monoclinic hafnium tantalum tungsten carbide Hf₂TaWC₄ (C2/m, #12) by DFT-PBEsol => DOS within ~0.2 eV of EF 0.308 states/eV per atom
BaHgGe (P63/mmc) by SG4 => V/N 29.2 Å³/atom
orthorhombic barium scandium silver telluride BaScAgTe₃ (Cmcm, #63) by DFT-PBEsol => crystal density 6.356 g/cm³, average nearest-neighbour interatomic distance 2.889 Å, a-axis lattice constant 4.367 Å, b-axis length 14.63 Å, unit-cell edge length c 11.01 Å, Ba-site bond length averaged over the 10 nearest neighbours 3.580 Å
trigonal C2 Hf3 Nb1 Si2 (P3m1, #156) by DFT (LDA) => DOS within ~0.4 eV of EF 0.408 states/eV per atom